calcium hafnium vanadium oxide (CaHfV2O8) (I-4m2, No. 119), (100) slab, 7.0 Å film by DFT-HSE06 -> mean distance to the nearest neighbour 1.781 Å, distance between the film's outermost nuclei 6.262 Å, shortest distance between two atoms 1.611 Å
Sc2IrCo intermetallic (Fm-3m, No. 225), (110) slab, 8.9 Å film by DFT-r2SCAN -> mean distance to the nearest neighbour 2.697 Å, distance between the film's outermost nuclei 6.830 Å, shortest distance between two atoms 2.642 Å
silver tungsten selenide (Ag2WSe4) (I-42m, No. 121), two-dimensional structure, 2 layers by r2SCAN+rVV10 -> mean distance to the nearest neighbour 2.437 Å, height between the outermost atoms 8.205 Å, mean spacing of the layers 5.220 Å
CdSnZn2Te4 (I-4), (100) surface, 9.8 Å film by DFT-HSE06 -> mean distance to the nearest neighbour 2.666 Å, distance between the film's outermost nuclei 9.400 Å, shortest distance between two atoms 2.515 Å
Au5Zn2Al2 (C2/m), (010) surface, 8.7 Å film by DFT-r2SCAN -> mean distance to the nearest neighbour 2.622 Å, distance between the film's outermost nuclei 6.683 Å, shortest distance between two atoms 2.579 Å
aluminum selenide (Al2Se5) (C2/m, No. 12), two-dimensional structure, 1 layer by HSE06+D3 -> mean distance to the nearest neighbour 2.405 Å, height between the outermost atoms 3.503 Å, lattice constant a 3.757 Å, lattice constant b 14.81 Å
Sr6MgAg intermetallic (I4/mmm, No. 139), (100) slab, 11.4 Å film by DFT-r2SCAN -> mean distance to the nearest neighbour 3.574 Å, distance between the film's outermost nuclei 8.875 Å, shortest distance between two atoms 3.182 Å
ScNi intermetallic (Pm-3m, No. 221), (110) slab, 4.4 Å film by DFT-r2SCAN -> mean distance to the nearest neighbour 2.489 Å, distance between the film's outermost nuclei 2.362 Å, shortest distance between two atoms 2.489 Å
La3Cu (Imm2), (100) surface, 9.0 Å film by DFT-r2SCAN -> mean distance to the nearest neighbour 3.002 Å, distance between the film's outermost nuclei 7.487 Å, shortest distance between two atoms 2.897 Å
zincblende LiCl, (110) slab, 11.5 Å film by DFT-HSE06 -> mean distance to the nearest neighbour 2.317 Å, distance between the film's outermost nuclei 9.723 Å, shortest distance between two atoms 2.261 Å
Ni5Cu4 (I4/mmm), (001) surface, 3.5 Å film by DFT-PBEsol -> mean distance to the nearest neighbour 2.377 Å, distance between the film's outermost nuclei 1.796 Å, shortest distance between two atoms 2.344 Å
rhodium silver telluride (RhAgTe4) (P2/m, No. 10), (100) slab, 5.1 Å film by DFT-r2SCAN -> mean distance to the nearest neighbour 2.669 Å, distance between the film's outermost nuclei 2.727 Å, shortest distance between two atoms 2.632 Å
Ca2GaSi (Amm2), (010) surface, 8.8 Å film by DFT-r2SCAN -> mean distance to the nearest neighbour 2.763 Å, distance between the film's outermost nuclei 6.615 Å, shortest distance between two atoms 2.444 Å
barium zirconium oxide (BaZrO3) (R-3c, No. 167), (10-10) slab, 5.1 Å film by DFT-HSE06 -> mean distance to the nearest neighbour 2.112 Å, distance between the film's outermost nuclei 5.141 Å, shortest distance between two atoms 1.895 Å
yttrium palladium antimonide (Y2Pd6Sb3) (P-62m, No. 189), (10-10) slab, 13.1 Å film by DFT-r2SCAN -> mean distance to the nearest neighbour 2.630 Å, distance between the film's outermost nuclei 12.37 Å, shortest distance between two atoms 2.526 Å
LaAuZn2 intermetallic (Cmcm, No. 63), (001) slab, 10.1 Å film by DFT-r2SCAN -> mean distance to the nearest neighbour 2.711 Å, distance between the film's outermost nuclei 9.069 Å, shortest distance between two atoms 2.507 Å
iridium palladium silicide (IrPdSi2) (Pmc21, No. 26), (010) slab, 6.1 Å film by DFT-r2SCAN -> mean distance to the nearest neighbour 2.390 Å, distance between the film's outermost nuclei 4.937 Å, shortest distance between two atoms 2.368 Å
GaAl2BN4 (I-4), (100) surface, 10.6 Å film by DFT-r2SCAN -> mean distance to the nearest neighbour 1.700 Å, distance between the film's outermost nuclei 10.02 Å, shortest distance between two atoms 1.510 Å
scandium copper selenide (ScCuSe2) (P3m1, No. 156), (11-20) slab, 7.8 Å film by DFT-HSE06 -> mean distance to the nearest neighbour 2.447 Å, distance between the film's outermost nuclei 6.304 Å, shortest distance between two atoms 2.385 Å
Ca3Ni4In4 (I-43m), (001) surface, 3.8 Å film by DFT-r2SCAN -> mean distance to the nearest neighbour 2.729 Å, distance between the film's outermost nuclei 3.400 Å, shortest distance between two atoms 2.344 Å
In3Ga2As4Sb (Cm, No. 8), (010) slab, 8.5 Å film by DFT-HSE06 -> mean distance to the nearest neighbour 2.528 Å, distance between the film's outermost nuclei 7.174 Å, shortest distance between two atoms 2.431 Å
calcium yttrium sulfide (CaYS2) (P63/mmc, No. 194), (11-20) slab, 5.8 Å film by DFT-r2SCAN -> mean distance to the nearest neighbour 2.687 Å, distance between the film's outermost nuclei 3.929 Å, shortest distance between two atoms 2.646 Å
MoFe2Al (Fm-3m), (110) surface, 10.2 Å film by DFT-PBEsol (remark: not the ground state) -> mean distance to the nearest neighbour 2.431 Å, distance between the film's outermost nuclei 8.554 Å, shortest distance between two atoms 2.338 Å
PuB12 (Fm-3m), (001) surface, 11.1 Å film by DFT-PBEsol -> mean distance to the nearest neighbour 1.754 Å, distance between the film's outermost nuclei 9.692 Å, shortest distance between two atoms 1.635 Å